AgCu2Al [Imm2] / EAM (force field) / Hill shear modulus: 32.58 GPa / isotropic Young's modulus in the Voigt–Reuss–Hill (VRH) scheme: 89.40 GPa / ν_VRH: 0.372 / longitudinal wave velocity of the polycrystalline aggregate: 4.652 km s⁻¹ / polycrystalline transverse sound velocity: 2.100 km s⁻¹ / θ_D from the mean sound velocity: 287.7 K
ice VIII (H2O) / PBE+D4 (remark: doubtful: it includes the strain energy of another functional's geometry) / E_form: -1.04 eV/atom; vs lab value: H2O (ice I (hexagonal), P63/mmc): formation enthalpy = -292.72 kJ/mol (273 K)